| formula | functional | remark | result |
|---|---|---|---|
| gas-phase reaction GaCl2(NH2) → GaCl(NH2) + Cl | PBE0-D3(BJ) | not checked against measurements | bond dissociation energy at 298 K (as an enthalpy) 417.4 kJ mol⁻¹; reaction entropy change at 298 K, 1 bar 141 J/(mol K) |
| gas-phase reaction Bi(NMe2)2 → Bi(NMe2) + NMe2 | ωB97M(2)//PBE0-D3(BJ) | not checked against measurements; a ground state's spin is unsure | bond dissociation energy at 298 K (as an enthalpy) 142.1 kJ mol⁻¹ |